## stishovite (SiO2), (110)-oriented surface, d_slab = 8.8 Å
DFT-LDA results
IP: 8.00 eV
expt.: SiO2 (amorphous): ionisation energy 9.4 eV

## hexagonal Y2O3 in P-3m1, No. 164, (11-20)-oriented surface, d_slab = 9.2 Å
DFT (PBE) results
IP: 4.19 eV

## molybdomenite (PbSeO3), (001)-oriented surface, d_slab = 12.8 Å
DFT-LDA results
IP: 6.07 eV

## Be1 Te1 in F-43m, No. 216, (110)-oriented surface, d_slab = 11.9 Å
DFT-LDA results
IP: 5.49 eV

## BiSbSTe2 in R3m, sheet, 1 layer
PBE+D3(BJ) results
remark: doubtful
IP: 6.04 eV

## AgGaO2 in P3m1, (11-20) surface, 8.0 Å film
DFT (PBE) results
remark: doubtful: the cells may differ in a second way, such as a distortion that only some of them made, so their differences needn't come from the stated change
IP: 6.19 eV

## Al1 In2 N3 in Cmc21, No. 36, (100)-oriented surface, d_slab = 5.1 Å
DFT (PBE) results
IP: 4.77 eV

## Al2 As2 Ga1 P1 in P3m1, No. 156, (11-20)-oriented surface, d_slab = 7.9 Å
HSE06@PBE results
IP: 5.75 eV

## R8 Ge in R-3, (11-20) surface, 7.5 Å film, hydrogen-capped
DFT (PBE) results
IP: 4.67 eV

## cubic SrF2 in Fm-3m, (111) surface, 6.8 Å film
HSE06@PBE results
IP: 9.46 eV
expt.: SrF2 (Fm-3m): ionisation energy 10.96 eV (printed as work function, counted from valence band top)

## 3R-MoSe2 in R3m, No. 160, sheet, 2 layers thick
HSE06@PBE results
remark: doubtful
IP: 5.23 eV

## orthorhombic ZnGeN2 in Pna21, (100) surface, 5.5 Å film
DFT (PBEsol) results
IP: 5.74 eV

## S2 Se1 Zr1 in Pm, No. 6, sheet, 2 layers thick
r2SCAN+D3(BJ) results
remark: doubtful
IP: 5.98 eV

## Bi2 O1 Se2, sheet
PW91 results
IP: 5.40 eV

## As2 Pt1 Zn1 in R3m, No. 160, (11-20)-oriented surface, d_slab = 4.0 Å
DFT (PBEsol) results
IP: 4.94 eV

## ordered AlP0.25As0.5Sb0.25 in R3m, No. 160, (11-20)-oriented surface, d_slab = 8.2 Å
AM05 results
IP: 4.98 eV

## ordered Ga0.5Al0.5P0.75As0.25 in Cm, No. 8, (010)-oriented surface, d_slab = 9.8 Å
WC results
IP: 5.38 eV

## ordered AlAs0.5Sb0.5 in P3m1, No. 156, (11-20)-oriented surface, d_slab = 8.4 Å
HSE06@PBE results
IP: 5.44 eV

## Ge3 O9 Sb2, Si_Ge in a sheet, sublattice concentration 1/6
HSE06@PBE results
IP: 7.40 eV

## GeSiO4 in P-421m, (001) surface, 5.6 Å film
HSE06 hybrid DFT results
IP: 9.39 eV

## Ca1 Mg2 Sb2 in P-3m1, No. 164, (10-11)-oriented surface, d_slab = 17.7 Å
DFT (PBEsol) results
IP: 4.94 eV

## Br2 Ge1 La2 in R-3m, No. 166, sheet, 2 layers thick
r2SCAN+rVV10 results
IP: 4.89 eV

## Bi2 Se1 Te2 in R-3m, No. 166, sheet, number of layers: 1
DFT-LDA results
IP: 5.59 eV

## ZrGeO4 in I41/a, (001) surface, 7.9 Å film
HSE06 hybrid DFT results
IP: 8.70 eV

## antifluorite Rb2Se in Fm-3m, (111) surface, 13.8 Å film
PBE+D3(BJ) results
IP: 2.95 eV

## Co1 Li1 O1 Se1 in R3m, No. 160, (11-20)-oriented surface, d_slab = 9.4 Å
DFT (PBEsol) results
IP: 4.62 eV

## Ge1 Sb2 Te4 in R3m, No. 160, sheet, number of layers: 1
optB88-vdW results
remark: doubtful
IP: 4.81 eV

## Mo1 S3 Se3 W2 in Cm, No. 8, sheet, 2 layers thick
rev-vdW-DF2 results
remark: doubtful
IP: 5.51 eV

## Ga2AlAs3 in Imm2, (010) surface, 12.2 Å film
vdW-DF-C09 results
IP: 5.07 eV

## γ-LiAlO2, (001)-oriented surface, d_slab = 4.7 Å
DFT (PBE) results
IP: 6.06 eV

## ordered Mg0.4Cd0.2Zn0.4S in R3m, No. 160, (11-20)-oriented surface, d_slab = 7.9 Å
DFT (PBEsol) results
IP: 6.12 eV

## As2 In3 Sb1 in P3m1, No. 156, (11-20)-oriented surface, d_slab = 6.6 Å
DFT (PBEsol) results
IP: 4.82 eV